First-principles data

An O_i center in Ir [Fm-3m] (most favorable position, O 4-fold coordinated by Ir) was studied in r2SCAN, where its shortest O-Ir distance equals 1.95 Å and its distance of O from the nearest ideal Ir site equals 1.67 Å.